Simulation summary

ωB97X-D3(BJ) run on gaseous GeMe3(NC4H8), name: trimethyl(pyrrolidino)germane finished: largest carbon–germanium–nitrogen bond angle = 111 °
ωB97X-D3(BJ) run on gaseous GeMe3(dmae), name: (2-dimethylaminoethoxy)trimethylgermane finished: largest carbon–germanium–nitrogen bond angle = 166 °, smallest C–Ge–O bond angle = 102 °, largest carbon–germanium–oxygen bond angle = 111 °, ∠N–Ge–O = 64 °
ωB97X-D3(BJ) run on gaseous GeMe3(NH2), name: aminotrimethylgermane finished: largest carbon–germanium–nitrogen bond angle = 113 °